Crystal	Theory	Reaction enthalpy at 298 K [eV]
reaction MoI4(g) + 2 H2O(g) → Mo(s) + O2(g) + 4 HI(g)	CCSD(T) with measured sublimation enthalpies	5.14